DFT results

Q: What does DFT-PBEsol give for a film with its surfaces parallel to the (110) planes of La5ScZn4 (t ≈ 8 Å, outermost Zn atoms replaced with Hg) (remark: doubtful: a label or description may not fit the structure that was computed)?
A: The nearest-neighbour distance from a substitution site to the rest of the slab is 3.126 angstrom.

Q: What does rev-vdW-DF2 give for As substituting for Ge (site 3 of 3) in Sn3Ge3Si8 (R3m) (1 in 9) (remark: doubtful: it includes the strain energy of another functional's geometry)?
A: The energy of substitution is 0.57 eV.

Task: estimate the MACE-MPA-0 (machine-learned potential) result for Pt3Cu2 (P4/m, No. 83) (remark: without LO-TO splitting).
Answer: highest optical phonon frequency at Γ 190 cm^-1

Task: estimate the r2SCAN+rVV10 result for vanadium replacing Mo in ZnTeMoO6 (P21212, No. 18) (substitution level 1/4).
Answer: total magnetic moment per cell 1 μ_B and largest local spin magnetic moment μ_spin 0.212 μ_B

Q: What does BEEF-vdW give for HgCr2O4 (I41/amd)?
A: The calculated largest E_g near the Fermi energy is 0.615 eV and the calculated occupied-unoccupied gap is 0.615 eV.

Q: What does DFT-r2SCAN give for Y5AsSb4 (I4/mmm, No. 139)?
A: The atomic volume is 28.9 Å3/atom.

Task: estimate the DFT-r2SCAN result for the (001) facet of Pt2Ni5 (C2/m, No. 12) (5.7 Å thick film).
Answer: calculated bandgap 0.00 eV

Task: estimate the r2SCAN+D3(BJ) result for the (010) surface of K2PdF3Br (Amm2) (9.9 Å film).
Answer: calculated bandgap 1.49 eV